DFT results

Within PET-OMat-S (machine-learned potential), Ag2 Be1 Se4 Si1 (I$\bar{4}$, No. 82) is found to have a C$_{44}$ of 22.41 GPa and a Hill-averaged Poisson ratio of 0.341. trigonal CoAl$_6$Si$_2$ (P31m) was studied in r2SCAN+rVV10, where its near-Fermi-level density of states (DOS, window half-width ≈ 0.4 eV) equals 0.234 states/eV per atom. monoclinic SnGeSi$_{14}$C$_4$ (Pm) was studied in GFN1-xTB (tight binding) (remark: doubtful: this method may have relaxed the cell to another structure than the given one), where its average volume per atom equals 18.1 Å³ per atom. The (110) surface of CaPtAs (Pmc21) (11.7 Å film) was studied in EV93, where its electron affinity χ equals 3.12 eV. Within DFT-PBEsol, a (110) film of PdNi4 (about 9 Å thick ({100} on the underlying cubic axes), with Au for the outermost Pd) is found to have a mean nearest-neighbour distance of 2.414 Å, a separation of the outermost nuclei along the surface normal of 7.836 Å and a distance from a substituted site to the nearest host atom in the film of 2.683 Å. Within DFT-PBEsol, tetragonal ordered Zr$_{0.75}$Ti$_{0.25}$N(100) (I4/mmm) (11.2 Å film) is found to have an E$_{surf}$ of 1.54 J/m^2. Within DFT (r2SCAN), orthorhombic Au$_2$Ag$_3$(001) (Immm) (14.3 Å film) is found to have an E$_{surf}$ of 1.02 J/m^2. A sheet of NbNiTe5 (Cmcm) (1 layer) was studied in r2SCAN+D3(BJ), where its vacuum work function equals 4.90 eV.